Calculations on the (Sc_Ga + V_Ga) complex in GaN (charge 0, spin 3/2, about Cs symmetry, nucleus: Ga with 4 N at 1.93 to 1.94 Å, 1.94 Å from the atom with the most spin, mean of 2 alike) with PBEsol on HSE06 geometries (remark: the isotropic part lacks core polarization) yield a gallium-69 contact hyperfine constant of -27.6 MHz and a ⁶⁹Ga anisotropic hyperfine parameter b (A∥ = a + 2b) of 1.25 MHz. With r2SCAN on HSE06 geometries, we obtain for the (C_As + V_As) complex in GaAs (charge +1, spin 1/2, about Cs symmetry, nucleus: Ga with 4 As at 2.45 to 2.48 Å, 4.0 Å from the atom with the most spin, mean of 2 alike) (remark: this charge is never the stable one; the isotropic part lacks core polarization; in a test radical the isotropic part was over 25% off the all-electron value) a gallium-69 contact hyperfine constant of 59.9 MHz and a ⁶⁹Ga anisotropic hyperfine parameter b (A∥ = a + 2b) of 3.96 MHz. With DD-PBE0 on HSE06 geometries, we obtain for the (C_O + Cl_O) complex in monoclinic Ga2O3 (charge 0, spin 1/2, on the O site with 3 Ga at a mean 1.91 Å and the O site with 4 Ga at a mean 2.01 Å, about Cs symmetry, nucleus: Ga with 5 O at 1.91 to 2.09 Å and 1 C at 2.19 Å, 2.19 Å from the atom with the most spin) (remark: this charge is never the stable one; the isotropic part lacks core polarization) a gallium-69 contact hyperfine constant of 365 MHz and a ⁶⁹Ga anisotropic hyperfine parameter b (A∥ = a + 2b) of 35.2 MHz.